Q: What does PBEsol give for wurtzite AlN with As on 8.33% of the anion sites (stress-free, Al48N44As4 cell)?
A: The c-axis longitudinal acoustic velocity with piezoelectric stiffening is 10.25 km/s.

Task: estimate the optB88-vdW//r²SCAN+rVV10 result for the reaction RuCpEt(CO)2 → Ru(C5H5)Et(CO)* + CO (RuCpEt(CO)2 = dicarbonyl(cyclopentadienyl)(ethyl)ruthenium) on hydroxylated monoclinic ZrO2(-111), with 4.5 bridging OH per nm² (1.33 nm² cell) (remark: not checked against measurements).
Answer: reaction energy from the separated reactants to the adsorbed products -0.16 eV, ΔEr for non-interacting reactants going to non-interacting products 0.36 eV and energy cost of desorbing the volatile by-product 0.53 eV

Task: estimate the PBEsol on r²SCAN geometries result for a single Ru atom inserted into an amorphous SiN:H network with 20 at.% H (mean over cells' lowest sites) (remark: not checked against measurements; the glass is a bond-switching model).
Answer: ε(2+/+) − Ev 0.82 eV and ε(+/0) − Ev 0.95 eV

Task: estimate the r²SCAN result for Ba-doped tetragonal (P42/nmc) Hf0.75Zr0.25O2 with Ba on 3.12% of cation sites and compensating vacancies on 1.56% of O sites (stress-free, one quasi-random Hf23Zr8BaO63 cell) (remark: the same calculation in r2SCAN+rVV10 missed its lab check; the tetragonal cell is distorted, and is tetragonal only on average).
Answer: orientationally averaged static dielectric constant, clamped cell 37.4, ε_min^S (static, smallest principal value) 29.7, intermediate principal low-frequency dielectric constant at constant strain, ionic plus electronic 32.9 and largest eigenvalue of the static dielectric tensor at fixed strain 49.8

Q: What does harmonic transition-state theory on RPBE//rev-vdW-DF2 give for the reaction SiFCH3* → SiCH3* + F* on Si-terminated C54-TiSi2(111)?
A: The log10(kf/s⁻¹) at 200 °C is 5.1, the log10(kf/s⁻¹) at 300 °C is 6.5, the log10(kf/s⁻¹) at 400 °C is 7.4 and the log10 of the reverse reaction rate per site in s⁻¹ at unit coverages and 300 °C is 8.2.

Q: What does B3LYP-D4/C-PCM give for the reaction of HF(aq) with the low-k SiOCH model cluster Si(OSiH3)3-CH3 that cleaves the Si–C bond (3 further explicit waters, etchant at 1 mol/L, direct path with no adduct) (remark: this method missed its lab check)?
A: The increase in Gibbs energy at 25 °C across the pair of points setting the barrier in ωB97M-V is 195.6 kJ mol⁻¹.

Task: estimate the B2GP-PLYP-D3(BJ)//ωB97X-D3(BJ) result for the gas-phase dissociative ionization e⁻ + GaMe2(OMe) → GaMe(OMe)⁺ + CH3 + 2 e⁻ (remark: not checked against measurements).
Answer: 0 K thermochemical threshold energy 9.63 eV

Task: estimate the r²SCAN + Landauer transport result for the Σ73 (11 5 0)[001] symmetric tilt grain boundary in bcc W (remark: this method missed its lab check; may not be converged).
Answer: resistance-area product 1.32 fΩ m², 1 − T̄ (T̄ = mean electron transmission probability) 53.0 % and G/A (Landauer) 0.4026 ×10¹⁵ S/m²

Task: estimate the binary-encounter-Bethe (BEB) theory on Hartree-Fock orbitals with an ωB97M-V threshold result for gaseous AgCl(N2) (name: chloro(dinitrogen)silver) (remark: not checked against measurements; Hartree-Fock's electronic state may differ from DFT's).
Answer: Maxwell-averaged electron ionisation rate coefficient ⟨σv⟩ at Te = 2 eV 3.9e-16 m³/s, Maxwell-averaged electron ionisation rate coefficient ⟨σv⟩ at Te = 3 eV 2.8e-15 m³/s, Maxwell-averaged electron ionisation rate coefficient ⟨σv⟩ at Te = 5 eV 1.6e-14 m³/s and Maxwell-averaged electron ionisation rate coefficient ⟨σv⟩ at Te = 10 eV 7.9e-14 m³/s

Q: What does r²SCAN give for an O atom (bonded to 3 In and 1 Ga; 2.82 Å from the defect) at interstitial H (charge -1; as a hydroxyl; nearest metals In at 2.5 Å, In at 2.5 Å, In at 2.8 Å, In at 3.0 Å and In at 3.1 Å) in amorphous In-Ga oxide (In:Ga = 3:1) (remark: not checked against measurements; a learned potential made the glass; it may ionize in a larger cell; metals trap two of the electrons, and in HSE06 such forms are almost never as stable as charge +1; includes a lasting rearrangement of the glass; without the cell's charged background, about 0.2 eV higher per unit of positive charge; with the core hole its sign may differ)?
A: The initial-state contribution to the O 1s binding energy shift from the average over O atoms in the defect-free film is 0.46 eV and the ΔEB(O 1s, initial state) with respect to the same site in the defect-free cell is -0.14 eV.

Q: What does HSEsol give for substitutional Co on the Mg site in MgO (magnesium oxide) (in its lowest form at each charge) (remark: the spin is unsure; not checked against measurements)?
A: The ε(+/0) − Ev is 1.96 eV, the shift per unit pressure of the (+1/0) defect level measured from the valence band edge, ET − EV is 27 meV/GPa and the pressure coefficient of the (+1/0) transition level relative to the conduction band, as depth below the CBM is 36 meV/GPa.

Task: estimate the r²SCAN + a wind-force scattering model result for the hop of a single Ni impurity into an adjacent Rh vacancy in Rh (rhodium metal) (space group Fm-3m) (2.69 Å jump with fractional vector 0, 0.5, 0.5) (remark: this method missed its lab check; not relaxed in its magnetic state; the calculated sign isn't robust; its sign is often wrong in transition metals).
Answer: wind effective valence times resistivity, K, with the current parallel to the atomic jump (negative sign for a wind force along the electron flow) -13 μΩ-cm